Simulation summary

With GGA-PBEsol, we obtain for ordered Sn0.5Si0.5C (#115) (biaxially strained by +3% in the (110) plane) a frequency of the lowest Γ-point optical mode (negative values denote imaginary frequencies) of 225.0 cm-1.

With GFN1-xTB (tight binding), we obtain for ordered AlP0.25As0.75 (#25) a frequency of the lowest Γ-point optical mode (negative values denote imaginary frequencies) of 58.09 cm-1.

With PET-OMat-S (machine-learned potential), we obtain for WTaO5 (#51) a frequency of the lowest Γ-point optical mode (negative values denote imaginary frequencies) of -186.7 cm-1.

With GGA-PBE, we obtain for Cu3Au-type InLa3 (biaxially strained by -2% in the (110) plane) a frequency of the lowest Γ-point optical mode (negative values denote imaginary frequencies) of 36.85 cm-1.

With MACE-MPA-0 (machine-learned potential), we obtain for YTe (#187) (biaxially strained by +1.5% in the (0001) plane) a frequency of the lowest Γ-point optical mode (negative values denote imaginary frequencies) of 128.5 cm-1.

Calculations on zincblende InP (applied [110]–[001] shear of +2.4%) with PBE+D3(BJ) yield a frequency of the lowest Γ-point optical mode (negative values denote imaginary frequencies) of 297.3 cm-1.

Calculations on PdNa2C2 (#164) (biaxially strained by +1% in the (0001) plane) with GGA-PBEsol yield a frequency of the lowest Γ-point optical mode (negative values denote imaginary frequencies) of 84.79 cm-1.

Calculations on fluorite CaF2 (-0.75% [110] uniaxial strain) with PET-OMAD-S (machine-learned potential) yield a frequency of the lowest Γ-point optical mode (negative values denote imaginary frequencies) of 246.6 cm-1.

With MACE-MPA-0 (machine-learned potential), we obtain for MnBeN2 (#194) a frequency of the lowest Γ-point optical mode (negative values denote imaginary frequencies) of -220.7 cm-1.

Calculations on InSbSTe2 (#160) with DFT-LDA yield a frequency of the lowest Γ-point optical mode (negative values denote imaginary frequencies) of 56.65 cm-1.

With SevenNet-l3i5 (machine-learned potential), we obtain for HfSiC2 (#160) a frequency of the lowest Γ-point optical mode (negative values denote imaginary frequencies) of 141.0 cm-1.

With PET-OMAD-S (machine-learned potential), we obtain for SnZnTa2 (#47) (biaxially strained by +1.6% in the (001) plane) a frequency of the lowest Γ-point optical mode (negative values denote imaginary frequencies) of -30.44 cm-1.

With r²SCAN, we obtain for beta-MoSi2 (#180) a frequency of the lowest Γ-point optical mode (negative values denote imaginary frequencies) of 199.4 cm-1.

Calculations on WC-type MoN (#187) (biaxially strained by +3% in the (0001) plane) with DFT-LDA yield a frequency of the lowest Γ-point optical mode (negative values denote imaginary frequencies) of 463.8 cm-1.

With PET-OMAD-S+D3(BJ) (machine-learned potential), we obtain for Zn2Hg2CdTe5 (#44) a frequency of the lowest Γ-point optical mode (negative values denote imaginary frequencies) of 10.47 cm-1.

With r²SCAN, we obtain for InBN2 (#156) a frequency of the lowest Γ-point optical mode (negative values denote imaginary frequencies) of 119.5 cm-1.